| Formula | Space group | Case | Method | Remark | Result |
|---|---|---|---|---|---|
| USb2O6 | #12 | - | rVV10 | - | hole mass (harmonic mean over directions) 1.030 m_e |
| LaCaAsSe | #160 | - | r²SCAN | - | hole mass (harmonic mean over directions) 0.681 m_e |
| ZnCd3STe3 | #38 | - | r²SCAN | - | hole mass (harmonic mean over directions) 0.204 m_e; shear modulus (Hill average) 16.22 GPa; Young's modulus (Hill average) 43.43 GPa; Poisson's ratio (Hill average) 0.338; longitudinal speed of sound in a polycrystal 3.467 km/s; transverse speed of sound in a polycrystal 1.714 km/s |
| ZrAg3LiSe4 | #215 | - | GGA-PBEsol | - | hole mass (harmonic mean over directions) 0.570 m_e |
| CsHSe | #160 | - | r²SCAN | - | hole mass (harmonic mean over directions) 1.010 m_e; shear modulus (Hill average) 3.84 GPa; Young's modulus (Hill average) 10.18 GPa; elastic constant C11 20.49 GPa; elastic constant C12 9.57 GPa |
| VTe2H | #160 | two-dimensional (2D) nanosheet, 1 layer | rVV10 | - | hole mass (harmonic mean over directions) 0.361 m_e |
| YNa2KBr5Cl | #1 | - | r²SCAN | doubtful | hole mass (harmonic mean over directions) 6.287 m_e |
| AlInS2 | #2 | - | r²SCAN | doubtful | hole mass (harmonic mean over directions) 0.310 m_e |
| Fr5Br2I3 | C2/m | - | r²SCAN | doubtful | hole mass (harmonic mean over directions) 1.911 m_e |
| TiS3 | Cmcm | sheet, 3 layers | r²SCAN+D3(BJ) | - | hole mass (harmonic mean over directions) 0.498 m_e |
| CuBaAs | #198 | - | DFT-LDA | - | hole mass (harmonic mean over directions) 0.747 m_e |
| HgPdTl2Cl6 | #12 | - | HLE17 | doubtful | hole mass (harmonic mean over directions) 2.446 m_e |